Simulation summary

1. adsorbate-free Ru (0001) facet, B atom (in B2H5; bonded to 3 H and B, and to 2 Ru of the surface) of reacted B2H6 (split into B2H5 (on Ru) and H (on Ru)), at a coverage of 0.99/nm²: r²SCAN+rVV10 (remark: other products may be lower) B-H bond length (min) 1.20 Å, largest bond length d(B–H) 1.43 Å, B-B bond distance 1.86 Å, length of the shortest bond from boron to surface ruthenium 2.15 Å, length of the longest bond from boron to surface ruthenium 2.34 Å, z − z(top heavy atom of the adsorbate-free surface) 1.9 Å